Simulation summary

With HSE06 hybrid DFT, we obtain for Zn2GdLaSb2O2 (P4mm, No. 99) a computed band gap of 0.78 eV.
Calculations on Cs3InV2Cl9 (C2/m) with r2SCAN+U+rVV10 yield a hole mass (along a) of 19 m_e.
Calculations on Ag5La4Sb7 (I-42m, No. 121) with r2SCAN+rVV10 yield a nearest neighbours (Ag–Sb) of 2.86 Å, a nearest neighbours (Sb–Sb) of 3.09 Å and a nearest neighbours (La–Sb) of 3.24 Å.
With r2SCAN meta-GGA, we obtain for AuPt2Sc2 (P4/mbm, No. 127) a volume of 18.3 Å³ per atom.
Calculations on C14H24N6Rb2 (P-1, No. 2) with r2SCAN+rVV10 yield a mean Bader charge (Rb) of 0.84 e, a mean Bader charge (C) of 0.17 e, a mean Bader charge (N) of -1.19 e and a mean Bader charge (H) of 0.13 e.
Calculations on IrIn2Ga (I41/amd) with r2SCAN meta-GGA yield a nearest neighbours (Ir–Ga) of 2.39 Å and a nearest neighbours (Ir–In) of 2.58 Å.
Calculations on ScNaRbCl5 (C2/c, No. 15) with HSE06 hybrid DFT yield a computed band gap of 5.22 eV.
Calculations on L12 Pd3Cr with r2SCAN meta-GGA yield an interband ε2 (3 eV) of 10 and an interband ε2 (5 eV) of 7.6.
With r2SCAN+rVV10, we obtain for Sc7CoBr12 (R-3, No. 148) an electron density of states mass of 11 m_e, an effective density of conduction states at 300 K of 9.2e+20 per cm³, a distance to the next conduction band of 0.06 eV, a hole mass of 4.3 m_e, a hole density of states mass of 10 m_e and an effective density of valence states at 300 K of 8e+20 per cm³.
With r2SCAN meta-GGA, we obtain for Sr2Mg(BO3)2 (R-3m) an energy above hull of 14 meV/atom, a cohesive energy of 6.20 eV/atom and a density of 4.25 g/cm³.
Calculations on Ca3C3Cl2 (Cmcm) with r2SCAN meta-GGA yield a distance to the next valence band of 0.00 eV.
With r2SCAN meta-GGA, we obtain for Sn4AgCa5 (P4/mmm, No. 123) a formation energy of -0.61 eV per atom.
With r2SCAN meta-GGA, we obtain for AgMnCaP (P4/nmm, No. 129) a mean Bader charge (Ca) of 1.42 e, a mean Bader charge (Mn) of 0.68 e, a mean Bader charge (Ag) of -0.49 e and a mean Bader charge (P) of -1.61 e.
With r2SCAN+U, we obtain for LiAmVF6 (P-31c) a formation energy of -3.46 eV per atom.
With r2SCAN meta-GGA, we obtain for PtPd2Ba4 (I-42d, No. 122) a permittivity at 633 nm (ε1) of -0.19 and a permittivity at 633 nm (ε2) of 10.
With r2SCAN meta-GGA, we obtain for double perovskite IrMgCa2O6 a volume of 11.5 Å³ per atom.
Calculations on In2ZnHf6 (P-62m, No. 189) with r2SCAN meta-GGA yield a mean Bader charge (Hf) of 0.79 e, a mean Bader charge (Zn) of -1.78 e and a mean Bader charge (In) of -1.48 e.
With r2SCAN meta-GGA, we obtain for SnZn3Mg4 (P4/mmm, No. 123) a permittivity at 633 nm (ε1) of -23 and a permittivity at 633 nm (ε2) of 21.
Calculations on Pd9Mg2As (P4/mmm, No. 123) with r2SCAN meta-GGA yield an interband ε2 (3 eV) of 12 and an interband ε2 (5 eV) of 5.5.
With r2SCAN meta-GGA, we obtain for ZnCoY2C (P4/mmm, No. 123) a bulk modulus of 99 GPa.
Calculations on ScY3Na4O8 (R-3m, No. 166) with r2SCAN meta-GGA yield an electron density of states mass of 1.1 m_e, an effective density of conduction states at 300 K of 2.8e+19 per cm³, a distance to the next conduction band of 0.18 eV, a hole mass of 3.1 m_e, a hole density of states mass of 9.2 m_e and an effective density of valence states at 300 K of 7e+20 per cm³.
Calculations on MnCeI6 (P-31m, No. 162) with HSE06 hybrid DFT yield a computed least direct gap of 1.57 eV and a computed band gap with spin-orbit coupling of 1.36 eV.
With r2SCAN+rVV10, we obtain for MoTa2Se6 (C2/m, No. 12) a permittivity at 633 nm (ε1) of 12 and a permittivity at 633 nm (ε2) of 7.2.
With r2SCAN+rVV10, we obtain for Sc3SBr7 (P3m1, No. 156) an electron mass (in the ab plane) of 1.4 m_e.